Simulation summary

| formula | symmetry | case | theory | remark | result |
|---|---|---|---|---|---|
| CuBiO3 | Pnma | - | DFT (PBEsol) | - | heat of formation -0.88 eV/atom |
| Nb3IrPt2 | P4/mmm | (110)-oriented surface, 4.0 Å film | DFT (PBEsol) | - | work function φ 4.39 eV |
| UAu2 | P6/mmm | - | GAM | not the ground state | net magnetic moment μ 1.12 μB per atom |
| Nb2Fe | I4/mcm | - | DFT-LDA | - | mean density of states in a window of roughly ±0.4 eV centred on E_F 1.185 states/eV per atom |
| W5Mo | C2/m | (110) surface, 6.0 Å film | r2SCAN meta-GGA | - | mean NN distance 2.566 Å; extent of the slab's atomic coordinates along the surface normal 4.564 Å; min. internuclear distance 2.539 Å |
| As2SeSBr2 | Pm | - | HSE06+D3 | - | theoretical band gap E_g 1.70 eV |
| Ta3Mn | P4/mmm | - | DFT (PBEsol) | - | mean density of states in a window of roughly ±0.4 eV centred on E_F 0.725 states/eV per atom |
| La3SnO3 | P-1 | sulfur substitutional on oxygen (site 3 of 3), 1 in 12 | r2SCAN+rVV10 | doubtful: it includes the strain energy of another functional's geometry | substitution energy 2.35 eV |
| ordered GeS0.2Se0.6Te0.2 | R3m | gallium substitutional on germanium (next to 3 S), 1 in 20 | HSE06 hybrid DFT | - | theoretical largest E_g near the Fermi energy 0.448 eV; theoretical HOMO-LUMO energy gap ΔE_HL 0.000 eV |
| BaO6Cl2 | Fdd2 | (010)-oriented surface, 10.0 Å film | HSE06 hybrid DFT | - | mean NN distance 1.615 Å; extent of the slab's atomic coordinates along the surface normal 9.645 Å; min. internuclear distance 1.457 Å |
| Mg6Rh2Pt | P-3m1 | zinc substitutional on platinum, 1 in 4 | r2SCAN+SOC | doubtful: it includes the strain energy of another functional's geometry | substitution energy 1.91 eV |
| MgNi2P2 | I4/mmm | Al substituting for Ni, 1 in 10 | DFT (PBEsol) | - | substitution energy 1.48 eV |